First-principles data

At the rev-vdW-DF2//r²SCAN+rVV10 level, the reaction HfCp2Cl2 → HfC10H8Cl* + H* + H* + Cl* (in which further bonds part too; HfCp2Cl2 = dichlorobis(cyclopentadienyl)hafnium) on W(110) (clean surface) (1.13 nm² cell) (remark: r2SCAN+rVV10 missed its lab check on barriers; other bonds change too; the saddle covers only part of the step; the saddle may be that of another motion) shows a transition-state energy relative to the separated reactants of -1.87 eV and a maximum activation energy from any minimum along the reaction path of 2.26 eV.
At the ωB97M-V//r²SCAN+rVV10 level, the reaction O-H* + Hf(MeCp)2Me(OMe) → O-Hf(MeCp)2(OMe)* + CH4 (Hf(MeCp)2Me(OMe) = methoxo(methyl)bis(methylcyclopentadienyl)hafnium) at a full inhibitor layer of acetic acid (bound by AcOH + OH* → C2H3O2* + H2O; 3.4 per nm²), less one molecule per cell, on a-SiO2 with a surface OH coverage of 4.1 per nm² (1.45 nm² cell) (remark: not checked against measurements; one patch of a glass that a learned potential made; the slab has a lower form) shows a transition-state energy relative to the separated reactants of 0.07 eV, an activation barrier from the adsorbed state of 1.22 eV, a change in transition-state energy due to the inhibitor (inhibited − uninhibited, most favorable site on each) of 0.68 eV, a ΔE_rxn (separated reactants → adsorbed products) of -2.36 eV and an overall reaction energy, separated reactants to separated products of -2.18 eV.
According to HSE06-D3(BJ)//r²SCAN+rVV10, the reaction O-[C2H5]* + MoCl5 → O-MoCl4* + [C2H5]Cl at a full inhibitor layer of iodoethane (bound by EtI + H* → C2H5* + HI; 4.5 per nm²) on a-Al2O3 with a surface OH coverage of 7.2 per nm² (1.11 nm² cell) (remark: not checked against measurements; from a constrained structure, not a true saddle; one patch of a glass that a learned potential made; the slab has a lower form) has a transition-state energy relative to the separated reactants of 1.77 eV and an activation barrier from the adsorbed state of 3.06 eV.
According to rev-vdW-DF2//r²SCAN+rVV10, the reaction MoO2Cl2 → MoO2Cl* + Cl* at a full inhibitor layer of butylphosphonic acid (bound by BuPO3H2 → PC4H10O3* + ½ H2; 5.6 per nm²), less one molecule per cell, on bare TiN(100) surface (1.78 nm² cell) (remark: not checked against measurements) has a transition-state energy relative to the separated reactants of 0.60 eV, a change in transition-state energy due to the inhibitor (inhibited − uninhibited, most favorable site on each) of 3.85 eV and a ΔE_rxn (separated reactants → adsorbed products) of 0.19 eV.
At the rev-vdW-DF2//r²SCAN+rVV10 level, the reaction [C5H6O2]H* + Hf(NMe2)4 → [C5H6O2]Hf(NMe2)3* + HNMe2 (Hf(NMe2)4 = tetrakis(dimethylamido)hafnium) at a full inhibitor layer of acetylacetone (enol) (bound by Hacac → C5H7O2* + ½ H2; 2.5 per nm²) on Ru(0001) (clean surface) (1.57 nm² cell) (remark: not checked against measurements) shows a transition-state energy relative to the separated reactants of -0.12 eV, an activation barrier from the adsorbed state of 0.70 eV, a ΔE_rxn (separated reactants → adsorbed products) of -1.40 eV and an overall reaction energy, separated reactants to separated products of -0.76 eV.
According to r²SCAN+rVV10, the reaction [C4H10N]* + HfCl4 → Cl* + [C4H10N]HfCl3 at a full inhibitor layer of butylamine (bound by BuNH2 + OH* → C4H10N* + H2O; 4.2 per nm²) on amorphous HfO2 with 6.7 OH per nm² (1.19 nm² cell) (remark: not checked against measurements; one patch of a glass that a learned potential made) has a transition-state energy relative to the separated reactants of 0.04 eV, an activation barrier from the adsorbed state of 0.82 eV, a ΔE_rxn (separated reactants → adsorbed products) of -0.32 eV and an overall reaction energy, separated reactants to separated products of 0.33 eV.
At the rev-vdW-DF2//r²SCAN+rVV10 level, the reaction N-H* + HfCp(NMe2)3 → N-Hf(C5H5)(NMe2)2* + HNMe2 (HfCp(NMe2)3 = (cyclopentadienyl)tris(dimethylamido)hafnium) at a full inhibitor layer of benzenethiol (bound by PhSH + NH2* → C6H5S* + NH3; 3.4 per nm²), less one molecule per cell, on amorphous Si3N4 with 4.3 NH2 and 4.3 NH per 100 Å² of surface (1.16 nm² cell) (remark: not checked against measurements; its edge-sharing tetrahedra may be unusually reactive; one patch of a glass that a learned potential made; the slab has a lower form) shows a transition-state energy relative to the separated reactants of 1.05 eV, an activation barrier from the adsorbed state of 1.83 eV, a change in transition-state energy due to the inhibitor (inhibited − uninhibited, most favorable site on each) of 1.35 eV, a ΔE_rxn (separated reactants → adsorbed products) of 1.01 eV and an overall reaction energy, separated reactants to separated products of 0.37 eV.